amorphous phase of InGaZnO$_4$ (3 K/ps quench), O vacancy (charge +1; the missing O was bonded to 3 In; nearest metals In at 1.8 Å, In at 2.3 Å, In at 2.4 Å, Ga at 2.9 Å and Ga at 3.5 Å) / LAK on r2SCAN geometries (remark: not checked against measurements; a learned potential made the glass; it may ionize in a larger cell; this form is never the stable one in HSE06) / standard deviation of the whole ESR pattern from In, Ga and H hyperfine splittings: 450.5 mT / standard deviation of the whole ESR pattern from In, Ga and H hyperfine splittings (without the nucleus that adds most): 35.8 mT / participation ratio of the spin (as a share of a cell of about 170 atoms): 0.045